DFT results

| crystal | space group | method | formation enthalpy [eV/atom] |
|---|---|---|---|
| La-Zn-Al compound La₂Zn₅Al | Cmcm | r²SCAN | -0.40 |
| Ba8RhPtAg2 | P2/m | r²SCAN | -0.33 |
| Ba₄Fe₂S₄I₅ | I4/m | r2SCAN+rVV10 | -1.78 |
| Zr-Fe-Al compound ZrFeAl₃ | Pnma | r²SCAN | -0.34 |
| Ti6Nb3Zn | P21/m | r²SCAN | 0.01 |
| RbKPu2Cl8 | P2/m | r2SCAN+rVV10 | -2.38 |
| CaCeY2N4 | P2/m | r²SCAN | -1.71 |
| Sr-Zn-In compound Sr₅ZnIn₂ | Pbam | r²SCAN | -0.33 |
| C₁₃H₁₇FO₂ | C2 | r2SCAN+rVV10 | -0.24 |
| RbTbSeS | R3m | r2SCAN+rVV10 | -2.11 |
| Sr3Ga2Al2 | C2/m | r²SCAN | -0.36 |
| VMoPd3 | C2/m | r²SCAN | -0.12 |
| calcium manganese oxide (Ca₂Mn₂O₇) | P1̄ | r2SCAN+U | -2.22 |
| bismuth titanium vanadium oxide (Bi₆TiV₂O₁₆) | C2 | r²SCAN | -1.96 |
| K₂NaIBr₆ | P1̄ | r2SCAN+rVV10 | -1.13 |
| Zr-Cu-Au compound Zr₃Cu₂Au | P4mm | r²SCAN | -0.25 |
| Fe-W-Al compound Fe₂WAl | P4/mmm | r²SCAN | -0.04 |
| yttrium scandium silicide (Y₂ScSi₂) | P4/mbm | r²SCAN | -0.83 |
| Fr₄CuSb₂Cl₁₂ | C2/m | r2SCAN+rVV10 | -1.64 |
| Y2GaSi2 | C2/m | r²SCAN | -0.75 |
| Cu₃Mn₂F₁₂·12H₂O | P1̄ | r2SCAN+U | -1.50 |
| MgV(CO₃)₂ | R3̄ | r2SCAN+U | -2.10 |
| Rh-Pd-Bi compound RhPdBi₆ | C2/m | r2SCAN+rVV10 | -0.14 |
| La-Mg-In compound La₃MgIn₂ | P4/mmm | r²SCAN | -0.47 |
| calcium lanthanum titanium oxide (Ca₂LaTi₂O₇) | I4/mmm | r2SCAN+U | -3.43 |
| Na₂HfGeSe₄ | P2/m | r²SCAN | -1.17 |
| Sc-Co compound Sc₃Co | Cmcm | r²SCAN | -0.12 |
| MnSc2CrO6 | P21/c | r2SCAN+U | -3.04 |
| alpha-BP₃N₆ | - | r²SCAN | -0.60 |
| francium rubidium fluoride (Fr₅Rb₃F₈) | R3̄m | r²SCAN | -2.79 |
| iron tin fluoride (FeSnF₆) | P1̄ | r2SCAN+U | -2.68 |
| Y-Zn-Al compound YZnAl₃ | I4mm | r²SCAN | -0.39 |